First-principles data

At the r²SCAN ΔSCF on r²SCAN+rVV10 geometries level, a surface Hf atom (bonded to 6 O, and to O of the adsorbate; 2.0 Å below the adsorbate-free surface's top heavy atom) beside intact adsorbed iPrOH on (1̄11)-oriented monoclinic HfO₂ with a hydroxylated surface holding 2.3 terminal OH, 2.3 bridged OH and 2.3 H₂O per square nanometre (θ = 0.76 nm⁻²) (remark: its lab check passed, but had no case like this; its calibration, in a metal, may not carry over; less sure for a transition metal in a compound) shows a Hf 4f7/2 core-level binding energy (CLBE, from the surface's pre-adsorption vacuum level, aligned to one measured peak) of 21.14 eV.